DFT results

Pt2NiPdSi2 in P-4m2 by mBEEF (remark: doubtful: it includes the strain energy of another functional's geometry) -> formation energy referenced to the P4/nmm phases of PtNiSi and PtPdSi 15.25 meV per atom